Calculated properties

We ran PET-OMAD-S (machine-learned potential) on tetragonal Hf2AgCu (space group No. 123) (remark: without LO-TO splitting) and found that its highest-frequency Γ mode without LO–TO splitting is 166 cm⁻¹. When monoclinic Y2BiSbS6 (space group No. 6) is calculated with r2SCAN meta-GGA (remark: without LO-TO splitting), the highest-frequency Γ mode without LO–TO splitting is 331 cm⁻¹. We ran GGA-PBEsol on monoclinic Ag2InGaSe2Te2 (space group No. 5) ((001) plane strained biaxially by +3%) (remark: without LO-TO splitting) and found that its highest-frequency Γ mode without LO–TO splitting is 200 cm⁻¹. When trigonal BaCoAsO6 (space group No. 149) is calculated with MACE-MPA-0+D3(BJ) (machine-learned potential) (remark: without LO-TO splitting), the highest-frequency Γ mode without LO–TO splitting is 575 cm⁻¹. We ran r2SCAN meta-GGA on KMg4SbBi2 (space group P4/mmm) (+1.6% uniaxial strain along [001]) (remark: without LO-TO splitting) and found that its highest-frequency Γ mode without LO–TO splitting is 268 cm⁻¹. When rhombohedral CdAlPSe (space group No. 160) (fixed ZnAlPSe cell) is calculated with PET-OMat-S (machine-learned potential) (remark: without LO-TO splitting), the highest-frequency Γ mode without LO–TO splitting is 452 cm⁻¹. When LaPdCu2 (space group R3m) is calculated with SevenNet-l3i5 (machine-learned potential) (remark: without LO-TO splitting), the highest-frequency Γ mode without LO–TO splitting is 188 cm⁻¹. When tetragonal InBi (space group No. 129) (sheared by +2.25% between the [100] and [001] axes) is calculated with HSEsol (remark: without LO-TO splitting), the highest-frequency Γ mode without LO–TO splitting is 132 cm⁻¹. When orthorhombic InSbSe3 (space group No. 36) (uniaxial ε_[100] = +3%, ε⊥ = 0) is calculated with rVV10 (remark: without LO-TO splitting), the highest-frequency Γ mode without LO–TO splitting is 197 cm⁻¹. When SrHg2Al2 (space group I4/mmm) is calculated with MACE-MPA-0 (machine-learned potential) (remark: without LO-TO splitting), the highest-frequency Γ mode without LO–TO splitting is 224 cm⁻¹. When orthorhombic Rh2Zr3Cd (space group No. 69) (fixed Rh2CdIn3 cell) is calculated with GGA-PBEsol (remark: without LO-TO splitting), the highest-frequency Γ mode without LO–TO splitting is 242 cm⁻¹. We ran GGA-PBEsol on orthorhombic K2V2Br5Cl (space group No. 38) (fixed Rb2V2Br5Cl cell) (remark: without LO-TO splitting) and found that its highest-frequency Γ mode without LO–TO splitting is 304 cm⁻¹. We ran MACE-MPA-0 (machine-learned potential) on tetragonal ZnRh2NiC (space group No. 123) (remark: without LO-TO splitting) and found that its highest-frequency Γ mode without LO–TO splitting is 515 cm⁻¹. When cubic ZrV3 (space group No. 225) (fixed TiV3 cell) is calculated with GGA-PBEsol (remark: without LO-TO splitting), the highest-frequency Γ mode without LO–TO splitting is 275 cm⁻¹. When orthorhombic KSiO2H (space group No. 63) is calculated with SevenNet-0 (machine-learned potential) (remark: doubtful: it relaxed to a cell whose proportions differ from the given one's by over 8%; without LO-TO splitting), the highest-frequency Γ mode without LO–TO splitting is 2065 cm⁻¹. When trigonal KSnAs (space group No. 156) is calculated with PET-MAD-S 1.6 (machine-learned potential) (remark: without LO-TO splitting), the highest-frequency Γ mode without LO–TO splitting is 206 cm⁻¹.